When a carbon dopant on a nitrogen site next to a magnesium dopant on a boron site (CN–MgB) in hexagonal BN (at the measured lattice, charge +1, spin 1/2, about Cs symmetry, nucleus: B with 2 N at 1.42 to 1.45 Å and 1 C at 1.49 Å, 2.93 Å from the atom with the most spin, mean of 2 alike) is calculated with PBEsol on HSE06 geometries, the isotropic ¹¹B hyperfine coupling a is 4.30 MHz, the axial ¹¹B hyperfine coupling b (A∥ = a + 2b) is -0.94 MHz, the quadrupole coupling eQVzz/h of ¹¹B is 3.48 MHz and the net spin on the atom (in its Voronoi cell) is 0.003 electrons.
When a boron dopant on a silicon site next to a hafnium dopant on a silicon site (BSi–HfSi) in alpha-quartz SiO2 (charge 0, spin 1/2, about C1 symmetry, nucleus: B with 4 O at 1.40 to 1.49 Å, part of the defect, 1.48 Å from the atom with the most spin) is calculated with HSE06 hybrid DFT (remark: in a test radical the isotropic part was over 25% off the all-electron value), the isotropic ¹¹B hyperfine coupling a is -21.1 MHz and the axial ¹¹B hyperfine coupling b (A∥ = a + 2b) is -2.79 MHz.
When a boron dopant on a carbon site next to a chlorine dopant on a carbon site (BC–ClC) in 4H-SiC (4H polytype, charge -1, spin 1/2, on the hexagonal site of C and the quasi-cubic site of C, about C1 symmetry, nucleus: B with 4 Si at 1.86 to 1.93 Å, part of the defect, 5.34 Å from the atom with the most spin) is calculated with PBEsol on HSE06 geometries, the isotropic ¹¹B hyperfine coupling a is -0.04 MHz, the axial ¹¹B hyperfine coupling b (A∥ = a + 2b) is 0.24 MHz, the quadrupole coupling eQVzz/h of ¹¹B is -0.38 MHz and the net spin on the atom (in its Voronoi cell) is 0.002 electrons.
When a boron dopant on a magnesium site next to a nitrogen dopant on an oxygen site (BMg–NO) in B1 MgO (charge -1, spin 1/2, about Cs symmetry, nucleus: B with 1 N at 1.42 Å, 1 O at 1.50 Å and 1 Mg at 2.38 Å, part of the defect and with the most spin) is calculated with PBEsol on HSE06 geometries (remark: this charge is never the stable one), the isotropic ¹¹B hyperfine coupling a is 664 MHz, the axial ¹¹B hyperfine coupling b (A∥ = a + 2b) is 27.6 MHz, the quadrupole coupling eQVzz/h of ¹¹B is 3.04 MHz and the net spin on the atom (in its Voronoi cell) is 0.571 electrons.
We ran HSE06 hybrid DFT on an aluminum dopant on a silicon site next to a boron dopant on a silicon site (AlSi–BSi) in beta-Si3N4 (charge -1, spin 1/2, about Cs symmetry, nucleus: B with 4 N at 1.59 to 1.63 Å, part of the defect, 1.63 Å from the atom with the most spin) (remark: in a test radical the isotropic part was over 25% off the all-electron value) and found that its isotropic ¹¹B hyperfine coupling a is -18.6 MHz and its axial ¹¹B hyperfine coupling b (A∥ = a + 2b) is 2.17 MHz.
We ran DD-PBE0 on HSE06 geometries on a boron dopant on an aluminum site next to a beryllium dopant on an aluminum site (BAl–BeAl) in wurtzite AlN (P6_3mc, No. 186) (charge 0, spin 1/2, about C1 symmetry, nucleus: B with 4 N at 1.60 to 1.67 Å, part of the defect, 1.6 Å from the atom with the most spin) and found that its isotropic ¹¹B hyperfine coupling a is -22.5 MHz, its axial ¹¹B hyperfine coupling b (A∥ = a + 2b) is 2.56 MHz, its quadrupole coupling eQVzz/h of ¹¹B is 0.31 MHz and its net spin on the atom (in its Voronoi cell) is -0.012 electrons.